NbW4 (space group C2/m) was studied in r2SCAN, where its shortest W–W bond length equals 2.73 Å and its shortest Nb–Nb bond length equals 2.76 Å.
Within r²SCAN+rVV10, Te2Se (space group P63/mmc) is found to have a shortest Te–Te bond length of 3.02 Å and a shortest Te–Se bond length of 3.09 Å.
Sr2Ca3Ga2 (space group C2/m) was studied in r2SCAN, where its shortest Ca–Ga bond length equals 3.15 Å and its shortest Sr–Ga bond length equals 3.25 Å.
Within r²SCAN+rVV10, K3HgI3 (space group R-3) is found to have a shortest K–I bond length of 3.45 Å and a shortest K–Hg bond length of 3.79 Å.
Within r2SCAN, LiSAF (space group P2_1/c) is found to have a shortest Al–F bond length of 1.76 Å, a shortest Li–F bond length of 1.85 Å and a shortest Sr–F bond length of 2.38 Å.
BaCaCdAs2 (space group Cmc2_1) was studied in r²SCAN+rVV10, where its shortest Cd–As bond length equals 2.69 Å, its shortest Ca–As bond length equals 2.95 Å and its shortest Ba–As bond length equals 3.27 Å.
Within r2SCAN, SrNiOsP2 (space group I-4m2) is found to have a shortest Ni–P bond length of 2.30 Å, a shortest Os–P bond length of 2.30 Å and a shortest Sr–P bond length of 3.22 Å.
Within r2SCAN, Mg2Pt6B (space group Fm-3m) is found to have a shortest Pt–B bond length of 2.08 Å and a shortest Mg–Pt bond length of 2.86 Å.